Task: estimate the GGA-PBEsol result for Re4As6S3 in R3m, rhombohedral (-2% [11-20] uniaxial strain).
Answer: atomic volume 18 Å³ per atom

Q: What does PBE+D3(BJ) give for W2Se3Te in P-3m1 (P-3m1 order with 20% unlike pairs)?
A: The atomic volume is 21 Å³ per atom.